{"compound": "In₅P₃AsSb", "space_group": "R3m", "method": "DFT (PBEsol)", "formation energy [eV per atom]": -0.14}
{"compound": "Al₄ZnRh", "space_group": "I4₁/amd", "method": "SevenNet-0 (machine-learned potential)", "formation energy [eV per atom]": -0.43}
{"compound": "LaZrB4", "space_group": "P6/mmm", "method": "DFT-LDA", "formation energy [eV per atom]": -0.70}
{"compound": "In₂Nb", "space_group": "P4/mmm", "method": "rVV10", "formation energy [eV per atom]": 0.05}
{"compound": "IrScLa", "space_group": "P4/nmm", "method": "vdW-DF2", "formation energy [eV per atom]": -0.85}
{"compound": "Cd2Si2PSb3", "space_group": "C2", "method": "LAK", "remark": "doubtful: it includes the strain energy of another functional's geometry", "formation energy [eV per atom]": -0.04}
{"compound": "Ag₃SbS₂TeSe", "space_group": "P1", "method": "r2SCAN+D4", "remark": "doubtful: it includes the strain energy of another functional's geometry", "formation energy [eV per atom]": -0.14}
{"compound": "PdPt2Se6", "space_group": "R-3", "method": "r2SCAN+rVV10", "formation energy [eV per atom]": -0.40}
{"compound": "OsScLa", "space_group": "P4/nmm", "method": "rSCAN", "formation energy [eV per atom]": -0.32}
{"compound": "AlGa₃AsN₃", "space_group": "Pm", "method": "DFT (PBEsol)", "formation energy [eV per atom]": -0.37}
{"compound": "Ir2Si", "space_group": "Fm-3m", "method": "HSE06 hybrid DFT", "remark": "doubtful: it includes the strain energy of another functional's geometry", "formation energy [eV per atom]": -0.61}
{"compound": "Re₂Ta₂S₇Se", "space_group": "P3m1", "method": "rVV10", "formation energy [eV per atom]": -0.72}